Ir(111), with a quarter layer of O in fcc hollows (2×2), Cl atom (bonded to 3 Ir of the surface) of reacted MoOCl4 (split into Cl3MoO (on Ir and O) and Cl (on Ir)), coverage 0.98 per nm²; RPBE ΔSCF on r2SCAN+rVV10 geometries (remark: its lab check passed, but had no case like this; other products may be lower); Cl 2p3/2 binding energy (referenced to the Fermi level, calibrated to one measured line) 198.61 eV
fluorinated wurtzite ZnO(10-10), with 11.9 F per nm², Cl atom (in Cl3Zr; bonded to Zr, and to 2 Zn of the surface) of reacted ZrCl4 (split into Cl3F2Zr (with F2 from the slab, on O and Zn) and Cl (on Zn)), coverage 0.75 per nm²; r2SCAN ΔSCF on r2SCAN+rVV10 geometries (remark: its lab check passed, but had no case like this; the surface is metastable, as it has a lower form; other products may be lower); Cl 2p3/2 BE (vs. E_vac of the adsorbate-free surface, one-point calibration to experiment) 205.86 eV
Si(100)-(2×1) with every dimer capped by one OH and one H, the OH groups aligned on one side of the row, Cl atom (bonded to Nb; Cl-Nb 2.33 Å; one of 4 alike) of intact adsorbed NbCl5, adsorbed at an areal density of 0.85/nm²; PBEsol ΔSCF on r2SCAN+rVV10 geometries (remark: its lab check passed, but had no case like this; the surface is metastable, as it has a lower form; less sure, as electrons probably drifted into a level that the hole pulls down); Cl 2p3/2 BE (vs. E_vac of the adsorbate-free surface, one-point calibration to experiment) 203.27 eV
α-cristobalite SiO2(101) surface with 4.9 single silanol groups per nm², Cl atom (in Cl3V; bonded to V) of the adsorbed product of the step O-H* + VCl4 → O-VCl3* + HCl, adsorbed at an areal density of 0.61/nm²; HSE06 ΔSCF on r2SCAN+rVV10 geometries (remark: its lab check passed, but had no case like this; the product may have lower forms); Cl 2p3/2 BE (vs. E_vac of the adsorbate-free surface, one-point calibration to experiment) 204.23 eV
bare, unpassivated (1-102) surface of the α polymorph of Al2O3, Cl atom (bonded to Si, and to Al of the surface) of intact adsorbed SiMe3Cl, adsorbed at an areal density of 0.82/nm²; r2SCAN ΔSCF on r2SCAN+rVV10 geometries (remark: its lab check passed, but had no case like this; at best metastable, as a reacted form is lower); Cl 2p3/2 BE (vs. E_vac of the adsorbate-free surface, one-point calibration to experiment) 205.55 eV
bare cubic TaN(100), distorted, Cl atom (bonded to Ta) of intact adsorbed TaCl5, coverage 0.65 per nm²; r2SCAN ΔSCF on r2SCAN+rVV10 geometries (remark: its lab check passed, but had no case like this; the thin slab distorts; the surface is metastable, as it has a lower form; the slab is probably too thin, so it may be 0.4 eV off; a charge-transfer final state, so the main line may lie higher); Cl 2p3/2 binding energy (referenced to the Fermi level, calibrated to one measured line) 197.73 eV
fluorinated monoclinic HfO2(-111), with 18.3 F per nm², Cl atom (bonded to Al; one of 2 alike) of intact adsorbed AlCl3, coverage 0.76 per nm²; HSE06 ΔSCF on r2SCAN+rVV10 geometries (remark: its lab check passed, but had no case like this; the surface is metastable, as it has a lower form; a bond of the surface opens); Cl 2p3/2 BE (vs. E_vac of the adsorbate-free surface, one-point calibration to experiment) 205.78 eV